{"compound": "Cr3(P2O7)2", "space_group": "P-1", "method": "r2SCAN+U", "E_form [eV per atom]": -2.43}
{"compound": "Na2Ga2GeS6", "space_group": "Fdd2", "method": "r2SCAN+rVV10", "E_form [eV per atom]": -0.96}
{"compound": "ScRu2B3 (scandium ruthenium boride)", "space_group": "Cmcm", "method": "DFT-PBEsol", "E_form [eV per atom]": -0.66}
{"compound": "Mg4TeSe3", "space_group": "R3m", "method": "DFT-r2SCAN", "E_form [eV per atom]": -1.35}
{"compound": "thorium monoarsenide", "space_group": "Fm-3m", "method": "DFT-r2SCAN", "E_form [eV per atom]": -1.60}
{"compound": "hexagonal yttrium oxide sulfide", "method": "DFT-r2SCAN", "E_form [eV per atom]": -3.52}
{"compound": "full-Heusler ScAu2Al", "method": "DFT-r2SCAN", "E_form [eV per atom]": -0.73}
{"compound": "cubic double perovskite strontium aluminum tantalate", "method": "r2SCAN0", "E_form [eV per atom]": -3.41}
{"compound": "Ho-Rh-In compound Ho3Rh2In4", "space_group": "P-6", "method": "r2SCAN+rVV10", "E_form [eV per atom]": -0.81}
{"compound": "PbSc2Se4 (lead scandium selenide)", "space_group": "Pnma", "method": "DFT-HSE06", "E_form [eV per atom]": -1.55}
{"compound": "Sr5Bi3N (strontium bismuth nitride)", "space_group": "I4/mcm", "method": "r2SCAN+rVV10", "E_form [eV per atom]": -1.04}
{"compound": "Pt5B2 (platinum boride)", "space_group": "C2/m", "method": "DFT-r2SCAN", "E_form [eV per atom]": -0.11}
{"compound": "LuBi2O4Br", "space_group": "P4/mmm", "method": "r2SCAN+rVV10", "E_form [eV per atom]": -2.21}
{"compound": "Ga6SnTe10 (gallium tin telluride)", "space_group": "C2", "method": "r2SCAN+rVV10", "E_form [eV per atom]": -0.38}
{"compound": "MnCrTi(PO4)3", "space_group": "R3c", "method": "r2SCAN+U", "E_form [eV per atom]": -2.63}
{"compound": "Lu2O2S", "space_group": "P-3m1", "method": "DFT-r2SCAN", "E_form [eV per atom]": -3.46}
{"compound": "RbLi2P (rubidium lithium phosphide)", "space_group": "Pmmn", "method": "r2SCAN+rVV10", "E_form [eV per atom]": -0.65}
{"compound": "La-Ag-Tl compound La3Ag2Tl", "space_group": "P-3m1", "method": "DFT-r2SCAN", "E_form [eV per atom]": -0.36}
{"compound": "Sc3SiN2", "space_group": "P63/mmc", "method": "DFT-r2SCAN", "E_form [eV per atom]": -1.65}
{"compound": "In3GaO6 (indium gallium oxide)", "space_group": "R3", "method": "r2SCAN+rVV10", "E_form [eV per atom]": -1.93}
{"compound": "In4AsP3", "space_group": "Amm2", "method": "DFT-r2SCAN", "E_form [eV per atom]": -0.38}
{"compound": "orthorhombic samarium orthoaluminate", "method": "DFT-r2SCAN", "E_form [eV per atom]": -3.61, "observed": "formation enthalpy = -1790 kJ/mol (perovskite, 298 K)"}
{"compound": "Sc2WC2 (scandium tungsten carbide)", "space_group": "C2/m", "method": "DFT-r2SCAN", "E_form [eV per atom]": -0.54}
{"compound": "strontium tellurate", "space_group": "Pbcn", "method": "r2SCAN+rVV10", "E_form [eV per atom]": -2.02}
{"compound": "MgCdSi2P4", "space_group": "I-4", "method": "DFT-HSE06", "E_form [eV per atom]": -0.39}
{"compound": "Ag2InGaTe4 (silver indium gallium telluride)", "space_group": "I-4", "method": "HSE06+D3", "E_form [eV per atom]": -0.30}
{"compound": "GaCl2", "space_group": "Pnna", "method": "r2SCANh", "E_form [eV per atom]": -1.20, "observed": "formation enthalpy = -168.2 kcal/mol for Ga2Cl4, or -1.216 eV/atom"}
{"compound": "BiSb3S6", "space_group": "P21/m", "method": "r2SCAN+rVV10", "E_form [eV per atom]": -0.35}
{"compound": "Sc-Fe-Al compound Sc2Fe3Al", "space_group": "R-3m", "method": "DFT-r2SCAN", "E_form [eV per atom]": -0.25}
{"compound": "Ni-Cu compound Ni7Cu2", "space_group": "P-31m", "method": "DFT-r2SCAN", "E_form [eV per atom]": 0.04}
{"compound": "antimony arsenide", "space_group": "R3m", "method": "r2SCAN+D4", "E_form [eV per atom]": -0.01}
{"compound": "Ba2ZnO3", "space_group": "C2/c", "method": "DFT-r2SCAN", "E_form [eV per atom]": -2.46}